DFT results

Compound; Space group; Case; Theory; Remark; Result
Al2O3; Pbcn; H substituting for O (site 1 of 2), 1 in 24; HSE06; doubtful: a label or description may not fit the structure that was computed; average nearest-neighbor distance at the 4-coordinate dopant site 1.970 Å
Cd2HgO3; Cc; -; rev-vdW-DF2; -; volume 14.3 Å^3/atom
monoclinic Ti3ZrS4Se4; Cm; -; optB86b-vdW; doubtful: it includes the strain energy of another functional's geometry; mixing energy relative to ZrSSe and TiSSe in the P63mc structure 18.87 meV per atom
Yb2Au3Sn2; C2/m; neutral Yb vacancy (next to 7 Au, 6 Sn and 1 Yb), 42-atom cell, from the pure elements; PBEsol; -; E_form 2.64 eV
orthorhombic In3Pt2Sr(110) surface; Cmcm; 6.7 Å slab; HSE06; -; theoretical electronic band gap 0.00 eV
ordered inverse spinel zinc orthotitanate; -; vanadium on the Ti site, 1 in every 4 substituted; HSE06; -; "theoretical ε(lowest unoccupied) − ε(highest occupied) 3.000 eV; net spin magnetic moment per cell 1 μ_B; largest local magnetic moment (spin contribution) 0.854 μ_B"
hexagonal AgPdLa2Ge2(11-20) surface; P-6m2; 6.6 Å slab; HSE06; doubtful: it includes the strain energy of another functional's geometry; surface energy per unit area 1.22 J m-2
monoclinic In5As3S3; Pm; Cd on the In site (Cd(In)) (next to 4 As), 1 in every 15 substituted; HSE06; doubtful; "theoretical max. energy gap near EF 0.517 eV; net spin magnetic moment per cell 0.500 μ_B; largest local magnetic moment (spin contribution) 0.143 μ_B"
cubic TaTl3S4; I-43m; Mo on the Ta site (Mo(Ta)), 1 in every 4 substituted; LDA; doubtful: it includes the strain energy of another functional's geometry; ΔE_sub 2.09 eV
Ca2Au3Bi; P6/mmm; -; PET-OMAD-S (machine-learned potential); -; K0 60 GPa
rhombohedral BiSbTe3; R3m; free-standing 2D crystal, 1L; PET-OMat-S+D3(BJ) (machine-learned potential); -; cleaving energy 0.39 J m-2
orthorhombic zinc metastannate(010) surface; Pnc2; 15.6 Å slab; LDA; -; E_vac − E_VBM 6.30 eV